First-principles data

| crystal | space group | theory | result |
|---|---|---|---|
| BaAg3Sn | Fmm2 | DFT-HSE06 | mean density of states in a window of roughly ±0.4 eV centred on E<sub>F</sub> 0.338 states/eV per atom |
| AuCa<sub>2</sub>Pd | Immm | DFT-HSE06 | mean density of states in a window of roughly ±0.4 eV centred on E<sub>F</sub> 0.361 states/eV per atom |
| InPt<sub>5</sub> | C2/m | r2SCAN-L | mean density of states in a window of roughly ±0.4 eV centred on E<sub>F</sub> 0.929 states/eV per atom |
| HfZr3Pd2 | P4mm | DFT-HSE06 | mean density of states in a window of roughly ±0.4 eV centred on E<sub>F</sub> 0.546 states/eV per atom |
| ZrPdLi | Fmm2 | DFT (LDA) | mean density of states in a window of roughly ±0.4 eV centred on E<sub>F</sub> 0.719 states/eV per atom |
| Ge<sub>5</sub>P<sub>6</sub>Pb | Cm | rVV10 | mean density of states in a window of roughly ±0.4 eV centred on E<sub>F</sub> 0.128 states/eV per atom; polycrystalline shear modulus in the Voigt-Reuss-Hill approximation 23.69 GPa; isotropic Young's modulus in the Voigt–Reuss–Hill (VRH) scheme 59.53 GPa; ν<sub>VRH</sub> 0.256 |
| Sc<sub>6</sub>Si<sub>2</sub>SnTe<sub>3</sub> | C2/m | DFT-r2SCAN | mean density of states in a window of roughly ±0.4 eV centred on E<sub>F</sub> 0.223 states/eV per atom; max. Γ phonon freq. (computed cell) 305.1 1/cm; mixing enthalpy with respect to R-3m Sc<sub>2</sub>SiTe and R-3m Sc<sub>2</sub>SnTe 6.979 meV per atom |
| SeTe<sub>2</sub>Zr | P2<sub>1</sub>/m | r2SCAN+D3(BJ) | mean density of states in a window of roughly ±0.4 eV centred on E<sub>F</sub> 0.200 states/eV per atom; max. Γ phonon freq. (computed cell) 241.1 1/cm |